| Compound | System | Theory | Remark | Mean absolute ⁶⁷Zn NQCC (C_Q) across 15 sites where that atom is Zn [MHz] | Smallest magnitude of C_Q = e²qQ/h for ⁶⁷Zn among 15 sites where the species is Zn [MHz] | Largest absolute ⁶⁷Zn quadrupole coupling constant C_Q among 15 sites occupied by Zn [MHz] | ⁶⁷Zn NQCC (C_Q) magnitude scatter (1σ, N = 15 Zn sites) [MHz] |
|---|---|---|---|---|---|---|---|
| amorphous In-Zn mixed oxide with a molar In-to-Zn ratio of 1:3 | metal atom (of those within 4 Å) whose 1s level changes most at interstitial H (charge +1) | HSE06 on r²SCAN geometries | such values missed their lab check; a learned potential made the glass; some sites include a lasting rearrangement of the glass | 25.3 | 7.8 | 42.6 | 11.1 |